Simulation summary

Formula & Symmetry & Case & Functional & Lowest Al–Mn antisite pair formation energy [eV] \\
\hline
Al₄MnPd₂ & R3̄m & elements: Al and Mn & r²SCAN & 1.30 \\